Calculated properties

PBE run on SrLaBi (I4/mmm, tetragonal) finished: average volume per atom = 37 Å^3/atom
PBE run on Na3Sc3Ag6As4P2 (P321, trigonal), neutral vacancy on the As sublattice (VAs) (next to 6 Ag and 3 Na), supercell of 36 atoms (remark: doubtful) finished: total spin moment per cell = 1 Bohr magnetons, highest spin magnetic moment among all atomic sites = 0.105 Bohr magnetons
r²SCAN run on periclase (MgO), (001)-oriented surface, 12.5 Å thick film finished: ionization potential = 5.4 eV [lab value: MgO (Fm-3m): ionisation energy = 9.1 eV (UPS)]
PBEsol run on ordered Ge0.5SiSn0.5C (P3m1, trigonal), neutral interstitial H (H_i), 24-site supercell, all Δμ = 0 relative to the elemental phases (remark: doubtful) finished: energy of formation = 0.3 eV